First-principles data

The magnesium-carbon pair (Mg_Si–C_i) in 4H-SiC (4H polytype, charge +1, spin 1/2, on the quasi-cubic site of Si, about Cs symmetry, nucleus: Si with 4 C at 1.88 to 1.91 Å, 2.39 Å from the atom with the most spin) was studied in HSE06, where its net spin on the atom (in its Voronoi cell) equals 0.040 electrons, its net s spin on the atom (in its PAW sphere) equals 0.007 electrons, its net p spin on the atom (in its PAW sphere) equals 0.007 electrons and its net d spin on the atom (in its PAW sphere) equals 0.012 electrons.
The strontium-zirconium pair (Sr_Hf–Zr_Hf) in m-HfO2 (charge -1, spin 1/2, about C1 symmetry, nucleus: Hf with 7 O at 1.97 to 2.28 Å, 2.1 Å from the atom with the most spin) was studied in PBEsol on HSE06 geometries, where its net spin on the atom (in its Voronoi cell) equals -0.008 electrons.